Simulation summary

[r2SCAN] Ni₂Si (dinickel silicide) (Pnma, #62), free-standing (100) slab, 0.74 nm thick,, [010] transport at 300 K, 18-atomic-layer slab with two Ni-terminated surfaces, each cleaved 0.63 Å above the underlying Ni layer, from projections onto atom-centered spheres: share of the ballistic conductance (layer 1 from the top, Ni) = 8.1 %, share of the ballistic conductance (layer 2 from the top, Ni) = 8.2 %, share of the ballistic conductance (layer 3 from the top, Si) = 1.2 %, share of the ballistic conductance (layer 4 from the top, Si) = 1.6 %, share of the ballistic conductance (layer 5 from the top, Ni) = 6.6 %, share of the ballistic conductance (layer 6 from the top, Ni) = 7.0 %